Simulation summary

CAM-B3LYP predicts that Mg4BrClI6 (Cm) (remark: doubtful: it includes the strain energy of another functional's geometry) has a formation energy referenced to the Pm phases of Mg$_{2}$BrI$_{3}$ and Mg$_{2}$ClI$_{3}$ of -0.063 meV/atom.